Simulation summary

AM05 run on D022 VNi3 (I4/mmm) finished: density of states N(E) averaged over approximately E_F ± 0.2 eV = 0.638 states/eV per atom, mean Fermi speed = 2.780 10⁵ m/s
GGA-PBEsol run on Au₃YP (P4mm) finished: density of states N(E) averaged over approximately E_F ± 0.2 eV = 0.348 states/eV per atom, modulus of rigidity (Hill average) = 24.93 GPa, modulus of elasticity (Hill average) = 70.26 GPa, elastic stiffness c11 = 170.8 GPa, elastic stiffness c12 = 101.5 GPa, elastic stiffness c13 = 118.0 GPa